1. InAlTe2 (Cm), +3% uniaxial strain along [100], other dimensions held: M08-HX theoretical smallest direct gap 3.358 eV